Calculated properties

surface-hydroxylated m-HfO₂(-111) (2.3 OH_t and 2.3 OH_br per nm²), surface Hf atom (bonded to 6 O and H, and to C of the adsorbate; 1.6 Å below the adsorbate-free surface's top heavy atom) beside intact adsorbed HfCp2Me2, coverage 0.76 per nm²; r2SCAN on r2SCAN+rVV10 geometries; Hf Bader charge (ground state) 2.64 e; final-state partial charge on Hf from Bader analysis, including the charge of the core hole 2.75 e
clean Ta(110), surface Ta atom (bonded to 10 Ta, and to Cl of the adsorbate; level with the adsorbate-free surface's top heavy atom; one of 3 alike) beside reacted SiMe3Cl (split into C3H9Si (on Ta) and Cl (on Ta)), coverage 0.81 per nm²; r2SCAN+rVV10 (remark: other products may be lower); smallest bond length d(Ta–Ta) 2.79 angstrom; longest Ta-Ta bond distance 3.30 angstrom; Ta(surface)-Cl(adsorbate) bond distance 2.67 angstrom
TiN (#225), cleavage along a (100) plane doped with V at Ti sites, 2.79 V per nm² or 1 per 4 primitive cells of the plane, neutral cell, cut between atomic planes 2.12 Å apart, with Ti and N outermost on both sides, with V on the relaxed surface after cleaving; r2SCAN; workfunction (of the face with V) 2.84 eV
protonolysis reaction W(OH)₂Br₃(g) + H₂O(g) → W(OH)₃Br₂(g) + HBr(g); ωB97M-V//ωB97X-D3(BJ); Eckart tunnelling correction κ for the highest-energy TS at 100 °C 1.3; Eckart tunnelling correction κ for the highest-energy TS at 200 °C 1.2; Eckart tunnelling correction κ for the highest-energy TS at 300 °C 1.1; Eckart tunnelling correction κ for the highest-energy TS at 400 °C 1.1
gaseous LaCl2(NiPr2), name: dichloro(diisopropylamido)lanthanum; G0W0@ωB97X-D3(BJ)//ωB97X-D3(BJ) (remark: not checked against measurements); E_B of occupied level 7 (numbered from the HOMO, degenerate levels grouped) 12.2 eV; E_B of occupied level 8 (numbered from the HOMO, degenerate levels grouped) 12.6 eV; E_B of occupied level 9 (numbered from the HOMO, degenerate levels grouped) 13.1 eV; E_B of occupied level 10 (numbered from the HOMO, degenerate levels grouped) 13.3 eV; E_B of occupied level 11 (numbered from the HOMO, degenerate levels grouped) 14.3 eV; E_B of occupied level 12 (numbered from the HOMO, degenerate levels grouped) 15.1 eV
bare Si₀.₅Ge₀.₅(100) in the p(2×2) buckled-dimer reconstruction, Al atom (in C4H10AlO; bonded to O and C, and to Ge of the surface) of reacted AlMe2(OiPr) (split into C4H10AlO (on Ge and Si) and CH3 (on Si)), coverage 0.82 per nm²; r2SCAN+rVV10 (remark: one random arrangement of the alloy; other products may be lower); r(Al-O) 1.83 angstrom; r(Al-C) 1.94 angstrom; distance from adsorbate Al to the bonded surface Ge atom 2.41 angstrom; perpendicular height above the outermost heavy atom of the adsorbate-free substrate 0.8 angstrom
aqueous Ge–Ge hydrolysis of the germanium model cluster Ge(OH)F₂–GeH₃, 3 further explicit waters, in pure water, associative path; ωB97M-V/SMD//B3LYP-D4 (remark: this method missed its lab check); ΔE_elec of the reactant complex vs. separated reactants -32.1 kJ mol⁻¹; ΔE_elec of TS1 (Ge–O formation, H transfer) vs. separated reactants 0.4 kJ mol⁻¹; electronic energy of adduct IM1 with respect to the separated reactants -28.2 kJ mol⁻¹; relative electronic energy of TS2 (Ge–Ge scission, separated reactants = 0) 132.2 kJ mol⁻¹; ΔE_el(separated reactants → IM2, bond broken and new group on the central atom) 135.2 kJ mol⁻¹; electronic energy of the third transition state (hydrogen transfer) with respect to the separated reactants 138.0 kJ mol⁻¹
inward-diffusion transition state of F at the Si-terminated tetragonal WSi₂(112) surface, the most weakly bound atom of an adsorbed layer of 4.8 F atoms/nm² (4 per cell), with the others left on the surface, between its most stable site on the surface and that up to 2.15 Å deep; rev-vdW-DF2 (remark: the saddle leads to a state with another adatom moved); F vibrational frequency (lower of two transverse modes, frozen lattice) 268 cm⁻¹; F vibrational frequency (higher of two transverse modes, frozen lattice) 391 cm⁻¹
vacant Si site near the interface of SiO₂ on 4H-SiC(1-100), 2.1 Å into the 4H-SiC from interface 2, at a site bonded to 4 C; HSE06 (remark: one site in one model; a metastable level; this method missed its lab check); thermodynamic transition level ε(-1/-2) relative to the 4H-SiC valence band maximum 2.65 eV; E_C − ε(-1/-2) of 4H-SiC 0.48 eV; -1/-2 CTL referenced to the VBM of amorphous SiO₂ 5.15 eV; thermodynamic transition level (-1/-2), energy below the conduction band minimum of amorphous SiO₂ 2.32 eV
F on O's site in amorphous In-Ga-Zn oxide (In:Ga:Zn = 2:2:1); r2SCAN (remark: a learned potential made the glass; not checked against measurements; a lower hop is often missed; one hop doesn't show how mobile it is); σ_site of the lowest single-jump barrier for F migration, charge +1 0.48 eV
α-cristobalite SiO₂(101) surface with 4.9 single silanol groups per nm², O atom (in C7H9O3Ru; bonded to O and C; one of 2 alike) of the adsorbed product of the step O-Ru(EtCp)* + O3 → O-Ru(EtCpO3)* (earlier: Ru(EtCp)(dmpd) binds at O-H and loses dmpd as Hdmpd; dmpd = 2,4-dimethylpentadienyl), coverage 0.61 per nm²; PBEsol ΔSCF on r2SCAN+rVV10 geometries (remark: its lab check passed, but had no case like this; the product may have lower forms; less sure, as electrons probably drifted into a level that the hole pulls down); O 1s BE (vs. E_vac of the adsorbate-free surface, one-point calibration to experiment) 539.06 eV; O 1s binding energy shift relative to the substrate peak 1.12 eV
CHF₃ on the clean wurtzite ZnO(10-10) surface, coverage 0.75 per nm², intact; r2SCAN+rVV10; shortest bond length between an F atom of the adsorbate and an Zn atom of the surface 2.43 angstrom; largest adsorption-induced change in C-F bond length 0.023 angstrom; largest adsorption-induced change in C-H bond length -0.001 angstrom
reaction Ir(MeCp)(chd)* → Ir(chd)* + (MeCp)* on Ir(211) precovered with 7.7 O per nm², 1.82 nm² cell, chd: 1,3-cyclohexadiene; RPBE//rev-vdW-DF2 (remark: it binds differently on the clean surface); ΔE_TS relative to the clean surface (gas-phase reference for both) 2.27 eV
cubic BN, N-on-B antisite, net spin 1 μB at charge -1 and 0 μB at charge -2, in a metastable form at charge -2; DD-r2SCAN (remark: such values missed their lab check); emission FWHM at 0 K for hole capture in charge state -2 0.60 eV
oxygen vacancy with added hydrogen near the interface between GeO₂ and (001) germanium, 0.4 Å into the amorphous GeO2 from interface 1; TASK (remark: one site in one model; shallow levels aren't counted; the passivant doesn't stay bonded at the defect); equilibrium trap charge state with E_F at E_v of Ge 1 e; stable charge state with the Fermi level at the conduction band minimum of Ge -1 e
HCl adsorbed on Ni-terminated δ-Ni2Si(100) (axes b < a < c) precovered with 2.9 PF3 per nm², 1.05 nm² cell; optB88-vdW//rev-vdW-DF2 (remark: the same calculation in rev-vdW-DF2 missed its lab check on clean surfaces); surface binding energy of the adsorbate, E_b (negative if bound) -0.54 eV
GaAs(110) passivated with one OH group on every outermost Ga and one H atom on every outermost As, band of the bend of OH bonded to Ga (the lower in wavenumber of 2 such; 2 modes per cell) at the reacting site after the step O-H* + MoO2Cl2 → O-MoO2Cl* + HCl, 1.4 nm² cell; PBEsol (remark: the product may have lower forms); intensity-weighted centroid of the harmonic frequencies 840 cm⁻¹
Al7BN8 (Cm), Co on B's site, an ordered alloy; r2SCAN with HSE06 band edges (remark: such peaks were too low in GaN; this method missed its lab check on levels); free-to-bound emission peak (radiative electron capture, initial q = 0) 2.45 eV
bare tetragonal SrTiO3(001), TiO2-ended, ordered monolayer of the carboxylic acid C11H5F17O2 (R-COOH → RCOO* + H*, R = 1H,1H,2H,2H-perfluorodecyl, H* on a surface anion); optB88-vdW on rev-vdW-DF2 geometries (remark: this kind of calculation missed its lab check); surface coverage that minimizes the energy per molecule (out of 1.65, 2.2 and 3.3) 1.65 molecules/nm²
HfO₂/SiO₂/Si(001), Hf atom (bonded to 7 O at 2.01 to 2.39 Å; 2.3 Å from the defect's centre; 2.0 Å into the amorphous HfO2 from the SiO2/HfO2 interface nearest the channel's upper face) at an O vacancy (charge +2; 3.5 Å into the amorphous HfO2 from the SiO2/HfO2 interface nearest the channel's upper face) in a stack; HSE06 (remark: one small model of the interface; atoms move off their sites; the defect has rebonded away from its first site); Hf IAO charge (ground state) 1.58 e
gas-phase ligand exchange Rh(acac)(cod) + SiH(CH3)3 → RhH(cod) + Si(CH3)3(OC(CH3)(CHC(CH3)(O))), acac: acetylacetonate, cod: 1,5-cyclooctadiene; r2SCAN-D4//ωB97X-D3(BJ) (remark: not checked against measurements; the saddle lies below the separated products); ΔH‡(298 K) relative to separated reactants on the singlet surface 89.7 kJ mol⁻¹
ordered Mg₀.₁₂₅Zn₀.₈₇₅Se (#216), F replacing Se, an ordered alloy, on the 16e site with 3 Zn + 1 Mg neighbours at a mean 2.47 Å; HSE06 (remark: this method missed its lab check); highest thermodynamically stable charge state 1 e; minimum stable charge state -1 e
hydrogen-passivated (2×1) reconstruction of the silicon (001) surface, outside the reaction site, reaction GeCl4(g) → GeCl3* + Cl* (dissociative adsorption) at neighbouring atoms of two dimers in one row (bare Si and bare Si), 2.36 nm² cell; transition-state theory on RPBE//r2SCAN+rVV10 (remark: r2SCAN+rVV10 missed its lab check on barriers; a lower path may exist); log10 of the rate in s⁻¹ per unoccupied site for gas-phase reactant at 1 Torr crossing the barrier at 400 °C -3.7; log10 of the rate in s⁻¹ per unoccupied site for gas-phase reactant at 1 Torr crossing the barrier at 600 °C -2.4; log10 of the rate in s⁻¹ per unoccupied site for gas-phase reactant at 1 Torr crossing the barrier at 800 °C -1.5; log10 of the rate in s⁻¹ per unoccupied site for gas-phase reactant at 1 Torr crossing the barrier at 1000 °C -0.9
a-GaZnO (Ga:Zn = 2:1), Zn atom (bonded to 4 O; 3.81 Å from the defect) (the lower in coupling of 2 such) at an O vacancy (charge 0; the missing O was bonded to 2 Ga and 1 Zn; nearest metals Ga at 1.4 Å, Ga at 1.7 Å, Zn at 2.1 Å, Ga at 3.5 Å and Ga at 3.8 Å); HSE06 on r2SCAN geometries (remark: such values missed their lab check; a learned potential made the glass; the sign means little, as η is near 1); ⁶⁷Zn quadrupolar coupling constant C_Q -22.6 MHz